[r2SCAN+rVV10] rhombohedral dibismuth tritelluride (space group R-3m), F at an interstitial site (F_i): closest fluorine–bismuth distance, charge state +1 = 2.25 Å
[PBE0-D3(BJ)] the gas-phase reaction BCl2(NHEt) → BCl2 + NHEt (remark: not checked against measurements): bond dissociation enthalpy at 298 K = 531.4 kJ mol⁻¹, ΔS of reaction at T = 298 K and p = 1 bar = 180 J/(mol K)
[PBEsol on r2SCAN geometries] HfN (space group Fm-3m), Co migration by the vacancy mechanism, on N's site, paired with a vacancy of N (remark: the same calculation in r2SCAN missed its lab check): extrinsic diffusion activation energy (fixed vacancy concentration) = 2.84 eV
[optB88-vdW//r2SCAN+rVV10] amorphous Al2O3 with 7.2 OH per nm², reaction [C2H5O]* + Mo(PhEt)2 → [C2H5O]Mo(PhEt)* + PhEt (Mo(PhEt)2 = bis(ethylbenzene)molybdenum) at a full inhibitor layer of ethanol (bound by EtOH + OH* → C2H5O* + H2O; 5.4 per nm²), 1.11 nm² cell (remark: not checked against measurements; an unconfirmed saddle; one patch of a glass that a learned potential made; the slab has a lower form): saddle-point energy relative to the isolated reactants = 1.76 eV